First-principles data

According to HSE06, O<sub>5</sub>Sn<sub>2</sub>Zn(001) surface in Cmcm (top layer ZnO, then O, from the bulk band edges) has an IP of 6.62 eV.
At the r²SCAN+U+rVV10 level, MnCl<sub>2</sub>·H<sub>2</sub>O in Pnma shows a net magnetization of 0.00 μB/atom.
According to HSE06, a native Er interstitial (Er<sub>i</sub>) in Er<sub>2</sub>HfS<sub>5</sub> in Pnma (remark: 4f levels left out) has a (3+/2+) defect level above the top of the valence band of 1.31 eV and a (3+/2+) defect level below the bottom of the conduction band of 0.77 eV.
At the r²SCAN+U level, Mo<sub>2</sub>O<sub>16</sub>P<sub>4</sub>Sr(100) surface in P2<sub>1</sub>/c (top layer O, then half a layer of O, O, Mo and P) shows a surface energy of 0.62 J/m².